Simulation summary

r²SCAN gives CaIr2Sn7 in I4/mmm, tetragonal a lattice constant a of 4.589 Å, a lattice constant c of 22.25 Å, a density of 8.900 g/cm³ and a mean distance to the nearest neighbour of 2.862 Å.